Relaxed structures from a DFT study of these cases:
- F on N's site with added H near the interface of Si3N4 on the polar faces of GaN
- F on N's site near the interface of Si3N4 on the polar faces of GaN

They can include metastable forms and reference structures, such as a clean host or a free molecule. Learned potentials proposed many of the starting structures, and made any amorphous part.

A periodic cell (FGa75H22N145Si50, charge +2, net moment 1 μB), relaxed in r2SCAN:
293
Lattice="11.4786 0 0 -0.4415 11.4701 0 -0.2932 -0.2245 23.9293" pbc="T T T"
H 7.249 10.286 0.03
N 10.162 1.227 0.445
N 0.035 6.628 0.55
N 9.186 4.401 0.691
N 1.688 0.43 0.845
N 6.995 1.964 0.8
N 3.84 2.712 0.84
N 0.763 3.563 0.84
N 6.133 4.98 0.765
N 2.171 8.855 0.83
N 10.541 9.631 0.786
N 4.304 11.091 0.786
N 3.059 5.776 0.869
N 8.308 7.354 0.936
N 5.271 8.08 0.897
N 7.421 10.4 1.019
Ga 8.741 2.495 1.239
Ga 10.138 7.837 1.347
Ga 9.236 10.97 1.31
Ga 6.531 0.271 1.438
Ga 0.405 1.676 1.352
Ga 5.692 3.17 1.398
Ga 10.954 4.874 1.415
Ga 4.756 6.263 1.402
Ga 1.787 7.03 1.36
Ga 0.845 10.18 1.377
Ga 3.375 0.9 1.45
Ga 2.585 4.084 1.456
Ga 7.847 5.559 1.456
Ga 3.92 9.337 1.486
Ga 7.002 8.612 1.565
N 0.36 1.74 3.335
N 8.801 2.5 3.264
N 10.974 4.833 3.34
N 10.11 7.846 3.321
N 9.226 10.936 3.299
N 6.537 0.196 3.399
N 3.478 0.947 3.404
N 5.657 3.26 3.364
N 2.576 4.003 3.404
N 7.879 5.551 3.386
N 4.819 6.32 3.38
N 1.697 7.091 3.354
N 3.913 9.364 3.41
N 0.818 10.121 3.36
N 7.008 8.611 3.477
Ga 7.016 1.997 3.938
Ga 1.686 0.449 3.971
Ga 10.097 1.236 3.978
Ga 3.904 2.733 4.013
Ga 0.81 3.507 3.98
Ga 9.217 4.261 3.958
Ga 6.099 5.028 4
Ga 3.031 5.806 3.964
Ga -0.044 6.6 4.005
Ga 8.358 7.334 4.012
Ga 5.228 8.083 4.045
Ga 2.127 8.864 4.01
Ga 10.537 9.648 3.964
Ga 7.462 10.433 3.991
Ga 4.348 11.157 4.043
N 7.011 1.991 5.92
N 0.82 3.508 5.944
N 9.224 4.267 5.917
N 3.033 5.806 5.941
N 10.537 9.649 5.943
N 1.694 0.455 5.955
N 10.101 1.223 5.954
N 3.905 2.743 5.971
N 6.11 5.032 5.952
N -0.055 6.58 5.97
N 8.35 7.344 5.987
N 5.228 8.099 5.991
N 2.137 8.88 5.969
N 7.462 10.424 5.957
N 4.348 11.16 5.995
Ga 7.882 5.522 6.509
Ga 6.993 8.646 6.535
Ga 6.56 0.219 6.576
Ga 3.451 0.967 6.601
Ga 0.391 1.731 6.601
Ga 8.766 2.488 6.56
Ga 5.673 3.24 6.568
Ga 2.584 4.026 6.58
Ga 10.987 4.775 6.559
Ga 4.789 6.303 6.585
Ga 1.734 7.089 6.569
Ga 10.13 7.883 6.573
Ga 3.898 9.377 6.601
Ga 0.821 10.156 6.608
Ga 9.225 10.917 6.594
N 6.551 0.204 8.549
N 8.76 2.503 8.524
N 5.668 3.24 8.53
N 10.998 4.773 8.522
N 7.878 5.54 8.473
N 4.803 6.302 8.549
N 1.737 7.095 8.521
N 7.005 8.643 8.522
N 3.454 0.971 8.565
N 0.404 1.726 8.585
N 2.586 4.028 8.55
N 10.119 7.898 8.598
N 3.904 9.361 8.554
N 0.824 10.148 8.598
N 9.227 10.915 8.573
Ga 8.326 7.335 8.852
Ga 9.217 4.294 9.098
Ga 6.119 5.011 9.13
Ga -0.019 6.568 9.064
Ga 5.24 8.093 9.137
Ga 10.099 1.248 9.161
Ga 6.994 1.988 9.165
Ga 3.9 2.754 9.195
Ga 0.851 3.506 9.22
Ga 3.027 5.804 9.187
Ga 2.145 8.863 9.213
Ga 7.451 10.426 9.156
Ga 4.323 11.151 9.16
Ga 1.724 0.45 9.27
Ga 10.559 9.701 9.276
F 8.066 7.136 10.852
N 9.202 4.374 11.038
N 0.066 6.498 10.994
N 10.077 1.337 11.101
N 6.995 1.991 11.146
N 6.109 4.971 11.094
N 3.027 5.815 11.141
N 5.288 8.073 11.089
N 7.431 10.468 11.136
N 4.28 11.107 11.105
N 3.894 2.771 11.156
N 0.854 3.513 11.23
N 2.161 8.839 11.181
N 1.761 0.463 11.258
H 10.782 7.097 11.297
N 10.653 9.979 11.331
Ga 6.45 0.212 11.714
Ga 8.767 2.592 11.686
Ga 10.983 4.792 11.672
Ga 4.805 6.268 11.712
Ga 5.64 3.206 11.782
Ga 7.79 5.412 11.794
Ga 1.731 7.064 11.836
Ga 6.924 8.759 11.807
Ga 3.941 9.302 11.753
Ga 3.512 0.996 11.857
Ga 0.382 1.715 11.85
Ga 2.616 4.062 11.926
Ga 9.082 11.19 11.885
Ga 1.04 10.17 12.044
Ga 9.741 8.65 12.195
H 3.814 1.137 13.445
H 0.191 1.49 13.377
N 6.113 -0.018 13.543
N 8.954 2.959 13.541
N 10.816 5.195 13.584
N 8.103 5.753 13.62
N 5.023 6.082 13.599
N 6.979 8.227 13.603
N 1.415 7.136 13.74
N 9.997 7.784 13.746
N 4.064 8.677 13.745
N 2.945 4.273 13.798
N 9.027 0.019 13.929
N 5.574 3.128 13.853
H -0.002 4.519 14.025
N 1.582 9.823 13.965
H 6.543 3.367 14.091
Si 9.187 4.559 14.1
H 4.279 9.608 14.139
Si 8.366 7.365 14.217
Si 5.465 7.584 14.222
Si -0.167 6.796 14.305
Si 4.55 4.631 14.364
H 0.45 2.639 14.467
Si 2.395 8.343 14.503
H 9.338 11.004 14.48
Si 5.563 1.313 14.572
Si 6.959 11.191 14.637
Si 8.825 1.736 14.725
N 0.546 3.399 15.144
N 7.243 1.384 15.27
Si 2.176 3.893 15.274
Si 0.892 10.598 15.262
N 1.511 0.804 15.503
N 10.662 10.632 15.667
N 3.373 2.723 15.838
N 9.213 4.322 15.757
N 4.647 0.436 15.898
N 10.094 1.832 15.907
N 5.685 7.641 15.916
N 8.445 7.809 15.891
N 6.595 10.162 15.921
N -0.382 6.758 16.031
N 4.712 4.819 16.086
Si 10.623 3.446 16.194
N 2.801 8.033 16.174
Si -0.113 0.791 16.29
Si 3.013 1.166 16.284
H 9.034 5.091 16.391
N 1.955 5.244 16.397
Si 7.027 8.578 16.47
Si 9.808 7.557 16.924
Si 4.367 7.916 16.922
N 1.279 10.012 16.89
Si 5.269 10.854 16.932
Si 4.54 3.325 16.986
H 6.429 2.05 17.076
Si 3.45 5.379 17.21
Si 0.51 5.726 17.183
Si -0.376 10.181 17.299
N 4.242 9.568 17.532
N 11.084 4.189 17.629
Si 2.503 9.163 17.618
N 5.691 2.341 17.721
H 6.819 6.029 17.846
N 2.582 1.342 17.925
N 10.293 8.899 17.94
N -0.155 0.299 17.999
N 9.403 6.406 18.103
N 4.063 6.683 18.108
N 6.848 0.106 18.174
N 3.493 3.984 18.194
N 7.077 8.757 18.167
H 2.048 0.597 18.347
N 0.608 6.734 18.6
H 8.717 2.13 18.715
Si 7.927 5.972 18.813
Si 2.673 2.715 18.944
Si 7.367 10.351 18.896
N 9.646 2.189 19.122
Si 10.063 3.867 19.074
Si 5.902 1.261 19.163
N 8.359 4.407 19.349
N 2.105 8.84 19.341
Si 10.36 0.669 19.429
Si 10.572 6.493 19.393
N 8.978 10.656 19.506
Si 6.502 8.111 19.74
Si 10.107 9.282 19.655
Si 4.281 6.26 19.84
N 4.975 -0.088 19.956
N 1.306 3.015 19.974
Si 1.61 7.256 19.956
N 3.831 2.276 20.107
N 10.936 4.959 20.088
N 5.431 4.885 20.168
N 2.569 5.846 20.279
N 7.5 6.847 20.259
N 9.898 7.756 20.325
N 4.892 7.909 20.281
N 6.64 9.741 20.33
N 6.406 2.455 20.375
Si 7.12 4.017 20.449
N 2.141 0.309 20.508
Si 1.135 4.64 20.627
N -0.03 9.878 20.598
Si 1.716 10.054 20.593
Si 3.776 0.722 20.801
Si 4.899 3.351 20.76
Si 4.778 9.721 20.816
N 10.989 0.923 21.139
Si 1.13 1.584 21.062
H -0.391 10.69 21.117
Si 8.696 7.361 21.485
H 0.165 8.223 21.526
N 0.706 7.358 21.567
N 3.134 9.866 21.685
Si 7.26 10.086 21.93
N 8.362 0.277 22.149
N 7.364 4.291 22.182
N 0.78 4.821 22.333
N 8.207 8.737 22.332
N 4.515 3.628 22.414
N 9.55 6.017 22.371
N 5.528 10.134 22.415
H 7.558 0.824 22.482
N 4.077 0.93 22.476
Si 9.802 1.25 22.501
N 1.675 2.289 22.544
N 10.121 3.025 22.523
H 5.494 6.115 22.563
Si -0.159 6.229 22.656
Si 8.971 4.388 22.842
Si 5.786 4.718 22.942
Si 3.428 2.397 23.048
Si 0.381 3.343 23.047
Si 4.05 10.819 22.965
H 1.937 8.628 23.737
H 10.174 9.388 23.693
H 5.023 7.916 23.806
H 7.958 7.29 23.854

A periodic cell (FGa75H22N145Si50, charge +3), relaxed in r2SCAN:
293
Lattice="11.4786 0 0 -0.4415 11.4701 0 -0.2932 -0.2245 23.9293" pbc="T T T"
H 7.241 10.284 0.034
N 10.158 1.231 0.447
N 0.032 6.63 0.551
N 9.184 4.405 0.693
N 1.685 0.434 0.848
N 6.993 1.967 0.808
N 3.839 2.714 0.843
N 0.761 3.566 0.842
N 6.131 4.982 0.77
N 2.168 8.858 0.833
N 10.537 9.634 0.79
N 4.302 11.093 0.787
N 3.057 5.777 0.878
N 8.304 7.355 0.942
N 5.267 8.081 0.905
N 7.416 10.4 1.022
Ga 8.739 2.499 1.243
Ga 10.134 7.839 1.348
Ga 9.231 10.973 1.309
Ga 6.528 0.273 1.442
Ga 0.401 1.68 1.353
Ga 5.689 3.172 1.404
Ga 10.951 4.875 1.417
Ga 4.753 6.263 1.408
Ga 1.784 7.032 1.36
Ga 0.841 10.183 1.378
Ga 3.373 0.903 1.452
Ga 2.582 4.083 1.461
Ga 7.845 5.559 1.462
Ga 3.916 9.339 1.49
Ga 6.999 8.613 1.57
N 0.355 1.742 3.34
N 8.796 2.504 3.273
N 10.968 4.833 3.345
N 10.103 7.847 3.326
N 9.22 10.939 3.302
N 6.532 0.197 3.406
N 3.474 0.948 3.409
N 5.652 3.26 3.373
N 2.569 4.001 3.411
N 7.875 5.551 3.396
N 4.814 6.318 3.391
N 1.692 7.093 3.356
N 3.908 9.366 3.417
N 0.814 10.124 3.363
N 7.003 8.612 3.486
Ga 7.013 1.997 3.942
Ga 1.681 0.452 3.971
Ga 10.093 1.239 3.979
Ga 3.899 2.733 4.016
Ga 0.803 3.508 3.986
Ga 9.215 4.263 3.967
Ga 6.096 5.027 4.004
Ga 3.022 5.806 3.964
Ga -0.049 6.601 4.003
Ga 8.352 7.335 4.014
Ga 5.221 8.084 4.046
Ga 2.12 8.864 4.01
Ga 10.532 9.652 3.959
Ga 7.457 10.435 3.992
Ga 4.343 11.159 4.045
N 7.009 1.989 5.932
N 9.22 4.27 5.938
N 3.018 5.804 5.946
N 10.532 9.654 5.941
N 1.688 0.46 5.961
N 10.096 1.224 5.959
N 3.899 2.741 5.979
N 0.807 3.511 5.955
N 6.108 5.028 5.964
N -0.063 6.581 5.97
N 8.341 7.345 6.003
N 5.218 8.097 6.001
N 2.127 8.878 5.974
N 7.455 10.422 5.966
N 4.343 11.161 6.003
Ga 7.877 5.523 6.515
Ga 6.982 8.647 6.53
Ga 6.555 0.217 6.58
Ga 3.444 0.966 6.605
Ga 0.383 1.732 6.607
Ga 8.764 2.486 6.569
Ga 5.667 3.234 6.57
Ga 2.575 4.021 6.579
Ga 10.984 4.785 6.575
Ga 4.775 6.295 6.573
Ga 1.719 7.087 6.575
Ga 10.131 7.887 6.559
Ga 3.885 9.38 6.595
Ga 0.814 10.16 6.604
Ga 9.22 10.919 6.59
N 8.761 2.498 8.541
N 5.665 3.231 8.539
N 10.993 4.794 8.549
N 7.874 5.551 8.508
N 4.782 6.284 8.541
N 1.715 7.092 8.535
N 6.986 8.636 8.548
N 6.55 0.194 8.566
N 3.449 0.963 8.579
N 0.393 1.727 8.6
N 2.575 4.016 8.553
N 10.11 7.911 8.58
N 3.888 9.361 8.555
N 0.815 10.153 8.598
N 9.218 10.914 8.572
Ga 8.331 7.349 8.806
Ga 9.217 4.289 9.103
Ga 6.107 5.006 9.116
Ga -0.043 6.593 9.117
Ga 5.204 8.073 9.096
Ga 10.095 1.234 9.181
Ga 6.995 1.982 9.168
Ga 3.892 2.747 9.195
Ga 0.837 3.51 9.226
Ga 3.003 5.792 9.173
Ga 2.128 8.863 9.206
Ga 7.455 10.424 9.158
Ga 4.321 11.145 9.164
Ga 1.713 0.45 9.272
Ga 10.55 9.705 9.266
N 9.203 4.356 11.043
N 10.075 1.243 11.133
N 6.118 4.973 11.086
N 3.003 5.788 11.133
N -0.051 6.636 11.053
F 8.271 7.381 11.061
N 5.23 8.02 11.061
N 4.298 11.088 11.121
N 7.004 1.966 11.151
N 3.889 2.756 11.165
N 0.823 3.533 11.236
N 2.141 8.832 11.18
N 7.463 10.393 11.165
N 1.739 0.446 11.278
N 10.568 9.787 11.328
Ga 6.483 0.184 11.726
Ga 8.789 2.545 11.691
Ga 10.974 4.865 11.661
Ga 4.773 6.224 11.693
Ga 6.849 8.709 11.655
Ga 3.909 9.292 11.743
Ga 5.647 3.184 11.774
Ga 7.798 5.383 11.784
Ga 1.718 7.041 11.819
Ga 10.398 8 11.837
Ga 3.511 0.973 11.853
Ga 0.36 1.723 11.862
Ga 2.594 4.041 11.929
Ga 9.145 11.037 11.921
Ga 0.991 10.153 12.037
H 0.198 1.515 13.393
H 3.885 1.143 13.458
N 8.946 2.98 13.534
N 6.145 -0.021 13.558
N 10.811 5.202 13.588
N 8.102 5.79 13.601
N 5.045 6.049 13.579
N 10.026 7.811 13.64
N 6.981 8.233 13.552
N 1.41 7.132 13.733
N 4.062 8.658 13.738
N 5.574 3.125 13.838
N 2.943 4.274 13.794
N 9.036 0.022 13.954
H -0.009 4.518 14.018
H 6.975 9.156 13.993
N 1.577 9.822 13.96
H 6.543 3.353 14.088
Si 9.185 4.577 14.092
H 4.28 9.584 14.143
Si 8.469 7.374 14.181
Si 5.395 7.528 14.243
Si -0.176 6.805 14.306
Si 4.549 4.599 14.362
Si 5.518 1.312 14.547
H 0.447 2.648 14.466
Si 2.374 8.342 14.503
H 9.344 11.02 14.525
Si 8.833 1.773 14.731
Si 6.978 11.284 14.683
N 0.545 3.409 15.144
N 7.237 1.44 15.281
Si 2.173 3.9 15.276
Si 0.89 10.605 15.258
N 1.513 0.811 15.496
N 9.207 4.339 15.748
N 10.663 10.645 15.671
N 3.381 2.725 15.828
N 8.469 7.856 15.841
N 4.641 0.428 15.889
N 10.097 1.849 15.911
N 5.697 7.654 15.904
N 6.609 10.156 15.888
N -0.384 6.782 16.024
N 4.715 4.821 16.077
Si 10.623 3.465 16.193
N 2.809 8.035 16.165
Si -0.109 0.805 16.293
Si 3.01 1.17 16.285
H 9.022 5.099 16.394
N 1.955 5.255 16.391
Si 7.046 8.582 16.482
Si 9.815 7.582 16.921
Si 4.369 7.918 16.925
N 1.284 10.016 16.884
Si 5.261 10.854 16.927
Si 4.543 3.328 16.986
H 6.431 2.056 17.068
Si 3.45 5.382 17.207
Si 0.51 5.74 17.18
Si -0.369 10.197 17.303
N 4.247 9.565 17.526
N 11.08 4.21 17.623
Si 2.501 9.166 17.62
N 5.69 2.338 17.713
H 6.816 6.037 17.841
N 2.581 1.352 17.922
N 10.294 8.916 17.938
N -0.147 0.314 18
N 9.394 6.425 18.087
N 4.074 6.684 18.1
N 6.844 0.1 18.156
N 3.492 3.988 18.186
N 7.089 8.759 18.164
H 2.049 0.608 18.348
N 0.605 6.751 18.591
H 8.712 2.143 18.733
Si 7.925 5.98 18.809
Si 2.674 2.722 18.945
Si 7.371 10.36 18.896
N 9.651 2.201 19.116
Si 10.064 3.878 19.074
Si 5.898 1.265 19.158
N 8.361 4.418 19.343
N 2.107 8.847 19.337
Si 10.364 0.681 19.432
Si 10.568 6.505 19.385
N 8.979 10.669 19.5
Si 6.503 8.115 19.747
Si 10.106 9.293 19.657
Si 4.283 6.263 19.841
N 4.976 -0.084 19.948
N 1.307 3.023 19.972
Si 1.607 7.264 19.956
N 3.839 2.28 20.099
N 10.937 4.973 20.081
N 5.431 4.888 20.163
N 2.568 5.854 20.269
N 7.501 6.851 20.256
N 9.894 7.765 20.318
N 4.891 7.914 20.274
N 6.642 9.747 20.325
N 6.412 2.46 20.367
Si 7.123 4.024 20.447
N 2.143 0.317 20.503
Si 1.134 4.647 20.626
N -0.029 9.887 20.595
Si 1.717 10.063 20.592
Si 3.778 0.726 20.8
Si 4.904 3.354 20.76
Si 4.777 9.728 20.816
N 10.99 0.929 21.139
Si 1.131 1.591 21.063
H -0.389 10.7 21.116
Si 8.697 7.366 21.486
H 0.164 8.229 21.525
N 0.704 7.364 21.563
N 3.135 9.873 21.68
Si 7.259 10.093 21.93
N 8.362 0.283 22.146
N 7.364 4.296 22.18
N 0.779 4.827 22.331
N 8.205 8.743 22.328
N 4.517 3.63 22.413
N 9.55 6.023 22.369
N 5.527 10.14 22.411
H 7.556 0.831 22.472
N 4.079 0.935 22.473
Si 9.801 1.256 22.504
N 1.676 2.296 22.543
N 10.121 3.031 22.523
H 5.493 6.118 22.566
Si -0.161 6.234 22.657
Si 8.97 4.392 22.843
Si 5.786 4.72 22.947
Si 0.381 3.348 23.048
Si 4.05 10.825 22.966
Si 3.429 2.401 23.05
H 1.935 8.632 23.74
H 10.172 9.391 23.697
H 5.02 7.914 23.815
H 7.952 7.286 23.86

A periodic cell (FGa75H22N145Si50, charge +3), relaxed in r2SCAN:
293
Lattice="11.4786 0 0 -0.4415 11.4701 0 -0.2932 -0.2245 23.9293" pbc="T T T"
H 7.245 10.285 0.034
N 10.159 1.232 0.447
N 0.032 6.631 0.551
N 9.183 4.405 0.694
N 1.687 0.435 0.85
N 6.993 1.968 0.809
N 3.839 2.715 0.844
N 0.761 3.567 0.842
N 6.131 4.982 0.77
N 2.169 8.858 0.832
N 10.539 9.635 0.789
N 4.302 11.094 0.788
N 3.058 5.778 0.876
N 8.305 7.355 0.942
N 5.269 8.081 0.905
N 7.418 10.401 1.023
Ga 8.74 2.5 1.243
Ga 10.135 7.84 1.347
Ga 9.233 10.973 1.309
Ga 6.528 0.273 1.441
Ga 0.402 1.681 1.353
Ga 5.69 3.173 1.403
Ga 10.951 4.876 1.417
Ga 4.754 6.264 1.408
Ga 1.785 7.033 1.358
Ga 0.843 10.183 1.377
Ga 3.374 0.904 1.452
Ga 2.582 4.085 1.46
Ga 7.845 5.56 1.462
Ga 3.918 9.34 1.489
Ga 7.001 8.614 1.569
N 0.358 1.744 3.339
N 8.799 2.506 3.274
N 10.971 4.835 3.345
N 10.107 7.849 3.326
N 9.223 10.94 3.301
N 6.535 0.198 3.405
N 3.477 0.95 3.409
N 5.655 3.262 3.373
N 2.572 4.004 3.41
N 7.878 5.552 3.397
N 4.818 6.32 3.39
N 1.696 7.094 3.355
N 3.911 9.367 3.416
N 0.818 10.125 3.363
N 7.007 8.613 3.485
Ga 7.016 1.998 3.94
Ga 1.684 0.454 3.969
Ga 10.096 1.24 3.977
Ga 3.902 2.736 4.015
Ga 0.807 3.51 3.985
Ga 9.218 4.264 3.967
Ga 6.1 5.029 4.006
Ga 3.026 5.808 3.964
Ga -0.044 6.603 4.002
Ga 8.356 7.336 4.013
Ga 5.225 8.086 4.045
Ga 2.124 8.866 4.009
Ga 10.535 9.654 3.958
Ga 7.46 10.436 3.99
Ga 4.346 11.161 4.044
N 7.013 1.991 5.931
N 9.226 4.272 5.94
N 3.027 5.807 5.947
N 10.537 9.656 5.939
N 1.692 0.462 5.959
N 10.101 1.226 5.957
N 3.904 2.745 5.978
N 0.816 3.513 5.955
N 6.114 5.032 5.968
N -0.055 6.583 5.97
N 8.348 7.346 6.002
N 5.223 8.1 5.997
N 2.133 8.879 5.973
N 7.459 10.424 5.962
N 4.347 11.163 6.002
Ga 7.883 5.526 6.516
Ga 6.987 8.649 6.528
Ga 6.56 0.217 6.578
Ga 3.449 0.969 6.602
Ga 0.388 1.734 6.605
Ga 8.769 2.486 6.565
Ga 5.672 3.237 6.568
Ga 2.583 4.026 6.58
Ga 10.993 4.787 6.57
Ga 4.782 6.302 6.577
Ga 1.727 7.09 6.576
Ga 10.137 7.889 6.556
Ga 3.892 9.38 6.596
Ga 0.82 10.162 6.6
Ga 9.223 10.92 6.588
N 8.767 2.497 8.539
N 5.672 3.235 8.539
N 11.006 4.796 8.546
N 7.884 5.553 8.517
N 4.793 6.295 8.546
N 1.727 7.094 8.537
N 6.995 8.638 8.537
N 6.556 0.196 8.562
N 3.453 0.97 8.574
N 0.398 1.731 8.598
N 2.587 4.026 8.558
N 10.12 7.912 8.578
N 3.897 9.361 8.553
N 0.823 10.155 8.593
N 9.221 10.915 8.569
Ga 8.338 7.357 8.806
Ga 9.234 4.285 9.086
Ga 6.109 5.009 9.111
Ga -0.031 6.596 9.11
Ga 5.222 8.084 9.116
Ga 10.101 1.232 9.179
Ga 6.999 1.982 9.164
Ga 3.899 2.75 9.196
Ga 0.851 3.511 9.223
Ga 3.019 5.801 9.184
Ga 2.137 8.867 9.204
Ga 7.458 10.419 9.162
Ga 4.324 11.149 9.155
Ga 1.719 0.451 9.267
Ga 10.557 9.709 9.258
N 9.233 4.348 11.039
N -0.037 6.635 11.05
N 10.08 1.246 11.131
N 7.008 1.972 11.149
N 6.136 4.981 11.09
N 3.031 5.802 11.149
F 8.318 7.326 11.051
N 5.247 8.043 11.074
N 4.29 11.096 11.105
N 3.899 2.763 11.165
N 0.842 3.535 11.237
N 2.141 8.836 11.178
N 7.463 10.401 11.153
N 1.738 0.448 11.27
N 10.57 9.79 11.319
Ga 11 4.864 11.648
Ga 6.476 0.186 11.711
Ga 8.79 2.539 11.686
Ga 7.845 5.43 11.666
Ga 4.805 6.247 11.718
Ga 3.91 9.3 11.743
Ga 5.655 3.187 11.779
Ga 1.728 7.048 11.821
Ga 10.397 8.001 11.807
Ga 6.825 8.766 11.784
Ga 3.509 0.975 11.854
Ga 0.367 1.722 11.858
Ga 2.613 4.05 11.93
Ga 9.141 11.033 11.911
Ga 0.993 10.155 12.035
H 3.837 1.126 13.447
H 0.199 1.524 13.389
N 6.109 -0.054 13.534
N 8.927 2.952 13.541
N 10.768 5.207 13.576
N 8.075 5.777 13.617
N 5.137 6.044 13.612
N 9.998 7.784 13.603
N 6.982 8.24 13.563
N 1.39 7.13 13.733
N 4.054 8.648 13.734
N 5.568 3.113 13.849
N 2.946 4.306 13.799
N 9.032 -0.017 13.936
H 7.104 5.59 13.921
H -0.05 4.519 14.02
N 1.571 9.816 13.96
H 6.543 3.304 14.104
Si 9.205 4.526 14.106
H 4.266 9.581 14.128
Si 8.429 7.535 14.177
Si 5.467 7.596 14.225
Si -0.197 6.811 14.304
Si 4.548 4.61 14.376
H 0.441 2.653 14.459
Si 2.374 8.335 14.504
H 9.336 10.974 14.506
Si 5.541 1.279 14.555
Si 6.956 11.178 14.631
Si 8.821 1.706 14.719
N 0.528 3.426 15.123
N 7.233 1.371 15.246
Si 2.163 3.909 15.273
Si 0.889 10.6 15.259
N 1.501 0.81 15.493
N 10.662 10.63 15.674
N 3.358 2.732 15.828
N 9.19 4.333 15.76
N 4.633 0.432 15.889
N 10.09 1.835 15.895
N 5.699 7.643 15.911
N 8.473 7.883 15.854
N 6.582 10.163 15.919
N -0.398 6.782 16.02
N 4.714 4.818 16.088
Si 10.613 3.448 16.195
N 2.804 8.033 16.166
Si -0.118 0.791 16.291
Si 3.001 1.173 16.279
H 9.058 5.119 16.388
N 1.949 5.257 16.393
Si 7.029 8.597 16.475
Si 9.809 7.587 16.929
Si 4.369 7.916 16.92
N 1.287 10.02 16.887
Si 5.261 10.859 16.935
Si 4.528 3.322 16.987
H 6.42 2.049 17.071
Si 3.444 5.382 17.214
Si 0.503 5.74 17.178
Si -0.365 10.192 17.309
N 4.243 9.565 17.527
N 11.072 4.204 17.618
Si 2.504 9.165 17.622
N 5.679 2.336 17.713
H 6.81 6.035 17.841
N 2.578 1.349 17.919
N 10.3 8.913 17.948
N -0.153 0.311 17.999
N 9.389 6.421 18.085
N 4.066 6.686 18.103
N 6.842 0.109 18.17
N 3.482 3.986 18.189
N 7.086 8.759 18.166
H 2.063 0.597 18.353
N 0.598 6.747 18.588
H 8.692 2.139 18.766
Si 7.918 5.979 18.809
Si 2.666 2.718 18.946
Si 7.366 10.359 18.898
N 9.645 2.198 19.113
Si 10.056 3.875 19.073
Si 5.893 1.265 19.164
N 8.354 4.416 19.343
N 2.099 8.845 19.339
Si 10.359 0.678 19.432
Si 10.562 6.503 19.385
N 8.976 10.667 19.503
Si 6.499 8.116 19.743
Si 10.102 9.292 19.664
Si 4.277 6.265 19.842
N 4.969 -0.085 19.952
N 1.299 3.019 19.971
Si 1.602 7.262 19.955
N 3.831 2.279 20.102
N 10.932 4.97 20.078
N 5.425 4.889 20.164
N 2.562 5.851 20.268
N 7.495 6.849 20.257
N 9.888 7.762 20.319
N 4.888 7.914 20.276
N 6.637 9.746 20.328
N 6.405 2.462 20.368
Si 7.115 4.027 20.449
N 2.137 0.315 20.504
Si 1.129 4.645 20.625
N -0.034 9.884 20.604
Si 1.712 10.06 20.596
Si 3.772 0.725 20.803
Si 4.896 3.355 20.76
Si 4.773 9.726 20.818
N 10.986 0.928 21.139
Si 1.126 1.589 21.064
H -0.393 10.698 21.122
Si 8.691 7.364 21.486
H 0.161 8.228 21.525
N 0.699 7.362 21.561
N 3.13 9.871 21.684
Si 7.256 10.091 21.931
N 8.359 0.282 22.149
N 7.361 4.297 22.181
N 0.774 4.826 22.329
N 8.202 8.741 22.33
N 4.513 3.631 22.415
N 9.547 6.021 22.37
N 5.524 10.138 22.414
H 7.555 0.828 22.482
N 4.074 0.934 22.476
Si 9.798 1.255 22.505
N 1.672 2.295 22.544
N 10.118 3.03 22.524
H 5.489 6.118 22.567
Si -0.164 6.233 22.656
Si 8.967 4.391 22.843
Si 5.783 4.721 22.947
Si 0.378 3.348 23.048
Si 4.047 10.824 22.968
Si 3.425 2.401 23.051
H 1.937 8.633 23.739
H 10.174 9.391 23.697
H 5.021 7.916 23.814
H 7.954 7.286 23.86
